Relaxed structures from a DFT study of SiHF adsorbed on Ir(100)

They can include metastable forms and reference structures, such as a clean host or a free molecule. Learned potentials proposed many of the starting structures, and made any amorphous part.

A slab (FHIr80Si), relaxed in rev-vdW-DF2 with the first 48 atoms held:
83
Lattice="10.9144 0 0 0 10.9144 0 0 0 25" pbc="T T F"
Ir 0 0 6
Ir 2.729 0 6
Ir 5.457 0 6
Ir 8.186 0 6
Ir 0 2.729 6
Ir 2.729 2.729 6
Ir 5.457 2.729 6
Ir 8.186 2.729 6
Ir 0 5.457 6
Ir 2.729 5.457 6
Ir 5.457 5.457 6
Ir 8.186 5.457 6
Ir 0 8.186 6
Ir 2.729 8.186 6
Ir 5.457 8.186 6
Ir 8.186 8.186 6
Ir 1.364 1.364 7.929
Ir 4.093 1.364 7.929
Ir 6.822 1.364 7.929
Ir 9.55 1.364 7.929
Ir 1.364 4.093 7.929
Ir 4.093 4.093 7.929
Ir 6.822 4.093 7.929
Ir 9.55 4.093 7.929
Ir 1.364 6.822 7.929
Ir 4.093 6.822 7.929
Ir 6.822 6.822 7.929
Ir 9.55 6.822 7.929
Ir 1.364 9.55 7.929
Ir 4.093 9.55 7.929
Ir 6.822 9.55 7.929
Ir 9.55 9.55 7.929
Ir 0 0 9.859
Ir 2.729 0 9.859
Ir 5.457 0 9.859
Ir 8.186 0 9.859
Ir 0 2.729 9.859
Ir 2.729 2.729 9.859
Ir 5.457 2.729 9.859
Ir 8.186 2.729 9.859
Ir 0 5.457 9.859
Ir 2.729 5.457 9.859
Ir 5.457 5.457 9.859
Ir 8.186 5.457 9.859
Ir 0 8.186 9.859
Ir 2.729 8.186 9.859
Ir 5.457 8.186 9.859
Ir 8.186 8.186 9.859
Ir 1.362 1.365 11.816
Ir 4.093 1.363 11.822
Ir 6.824 1.365 11.816
Ir 9.55 1.365 11.817
Ir 1.364 4.095 11.819
Ir 4.093 4.096 11.821
Ir 6.822 4.095 11.819
Ir 9.55 4.093 11.817
Ir 1.358 6.815 11.819
Ir 4.093 6.823 11.833
Ir 6.828 6.815 11.819
Ir 9.55 6.825 11.823
Ir 9.55 9.547 11.824
Ir 1.362 9.552 11.823
Ir 4.093 9.556 11.824
Ir 6.824 9.552 11.823
Ir 2.722 0.013 13.644
Ir 5.464 0.013 13.644
Ir 8.189 0.003 13.64
Ir 10.911 0.003 13.64
Ir 0.001 2.729 13.639
Ir 2.728 2.729 13.639
Ir 5.458 2.729 13.639
Ir 8.185 2.729 13.639
Ir 2.721 5.448 13.644
Ir 5.464 5.448 13.644
Ir 8.189 5.455 13.64
Ir 10.911 5.455 13.64
Ir 8.187 8.185 13.645
Ir 10.913 8.185 13.645
Ir 2.726 8.193 13.681
Ir 5.46 8.192 13.681
Si 4.093 8.397 15.613
H 4.094 9.607 16.489
F 4.092 7.176 16.668
